First-principles data

formula	symmetry	case	functional	remark	result
ordered CoGa0.2Al0.8	P4/mmm	-	r2SCAN meta-GGA	without LO-TO splitting	ω_max(Γ) 427 cm^-1
RbKNaReO4	I-4	-	DFT (PBEsol)	doubtful	electron effective mass 1.64 m0
Na2LiIrCl6	R3	neutral Cl vacancy (site 1 of 2), 40-atom cell	DFT (PBEsol)	-	total magnetic moment per cell 1 Bohr magnetons; max. atomic spin moment ms 0.528 Bohr magnetons
Y2HfIr3	P4/mmm	neutral vacancy on the Ir sublattice (12-fold site), 24-atom supercell, elemental reference states	OFR2	doubtful: it includes the strain energy of another functional's geometry	E_f 1.49 eV
PtAg3	-	film, in (010) orientation,, around 8 Å thick, {110} surface in the parent cubic setting, substitutional Cd on the outermost Ag sites	DFT (PBEsol)	-	⟨dNN⟩ 2.748 Å; vertical distance between the top and bottom atoms 7.260 Å; nearest-neighbour distance from a substitution site to the rest of the slab 2.761 Å
Ta2Sn2S7Se	P3m1	-	HSEsol	-	D(E) averaged from about 0.4 eV below to about 0.4 eV above EF 0.241 states/eV per atom
SrPt3Si2	P63/mmc	-	OFR2	doubtful: it includes the strain energy of another functional's geometry	formation energy -0.83 eV per atom
Ga8Te3S5	P1	Br substituting for S (site 4 of 5), 1 in 10	rVV10	doubtful	ΔE_sub 0.69 eV
Ag4Zn3	I4/mmm	-	HSE06 hybrid DFT	-	D(E) averaged from about 0.2 eV below to about 0.2 eV above EF 0.204 states/eV per atom
Cd2HgSe3	R3	neutral vacancy on the Cd sublattice (site 2 of 2), 24-atom simulation cell	AM05	doubtful: the moment doesn't fit the electron count, so bands are partly filled on this k-mesh	total magnetic moment per cell 0.919 Bohr magnetons; max. atomic spin moment ms 0.103 Bohr magnetons
Zr4CuGa(101) slab	P4/mcc	6.1 Å thin film	HSEsol	-	D(E) averaged from about 0.2 eV below to about 0.2 eV above EF 0.831 states/eV per atom
ordered Mg0.5Hg0.5Te(110) slab	I-42d	11.4 Å thin film	r2SCAN meta-GGA	-	CBM depth below vacuum 3.86 eV
MgSn3Zn2O6	Pmm2	neutral Sn interstitial, 24-atom cell, from the pure elements	vdW-DF-cx	doubtful: it includes the strain energy of another functional's geometry	E_f 3.57 eV
BiSF	-	O substituting for S in a sheet, 14.3% O	MS0	doubtful	IP 7.17 eV
Y2PtCu4Ga3	P-4m2	-	r²SCAN+SOC	-	D(E) averaged from about 0.4 eV below to about 0.4 eV above EF 0.492 states/eV per atom
Pt2Si3	P63/mmc	Bi at the Si position (6-fold site), doped with 2.38% bismuth	HSE12s	-	D(E) averaged from about 0.4 eV below to about 0.4 eV above EF 0.223 states/eV per atom
ordered Ba2.5Ca0.5Mg2	P4/mmm	-	r²SCAN+SOC	-	D(E) averaged from about 0.4 eV below to about 0.4 eV above EF 1.025 states/eV per atom
ordered Ta0.5Nb0.5N	P-3m1	-	SCAN	-	D(E) averaged from about 0.4 eV below to about 0.4 eV above EF 0.263 states/eV per atom
ZrTa2C3	Immm	-	r2SCAN meta-GGA	-	D(E) averaged from about 0.4 eV below to about 0.4 eV above EF 0.267 states/eV per atom
W2Mo5CrN8	P3m1	P substituting for N (site 2 of 8), 12.5% P	DFT-LDA	-	D(E) averaged from about 0.4 eV below to about 0.4 eV above EF 0.479 states/eV per atom
ordered ZrIn0.5Al0.5(100) slab	I-4m2	6.2 Å thin film	r²SCAN+D3(BJ)-ATM	-	specific surface energy 1.85 J/m²
W3GeSi5(110) slab	I4mm	9.1 Å thin film	HISS	-	WF 4.36 eV
Cd6S4SeTe	R3	-	HSE06 hybrid DFT	-	calculated max. energy gap near EF 1.705 eV; calculated electronic gap between occupied and empty levels 1.705 eV
NiZn13(110) slab	C2/m	12.0 Å thin film	HISS	-	D(E) averaged from about 0.2 eV below to about 0.2 eV above EF 0.205 states/eV per atom